Calculations on the (11-20) facet of Si2CGe in No. 160 (d_slab = 5.3 Å) with DFT (PBEsol) yield a mean distance to the nearest neighbour of 2.001 Å, a distance between the film's outermost nuclei of 4.539 Å and a shortest distance between two atoms of 1.804 Å.